Calculated properties

(111) planar fault of intrinsic type in a random face-centered cubic Ir₀.₅Rh₀.₅ alloy, unsegregated
functional: RPBE on r2SCAN geometries
remark: the same calculation in r2SCAN missed its lab check
γSF: 266 mJ/m²

ZnTe (zinc telluride) (F4̄3m), coherent twin interface on the (111) plane, twin of rotation type, equibiaxial in-plane tensile strain of 2%
functional: PBEsol on r2SCAN geometries
remark: not checked against measurements
fault energy per unit area: 14.2 mJ/m²

Al3Sc (Pm-3m), coherent twin boundary on (111), under 3% tensile strain along the plane's normal, counting the work against that constant stress
functional: RPBE on r2SCAN geometries
remark: not checked against measurements
fault energy per unit area: 84.2 mJ/m²

ZnSe (zinc selenide) (F4̄3m), coherent twin interface on the (111) plane, rotation twin, stretched 3% perpendicular to the twin plane, work against the corresponding constant stress counted
functional: r2SCAN meta-GGA
remark: not checked against measurements
fault energy per unit area: 6.0 mJ/m²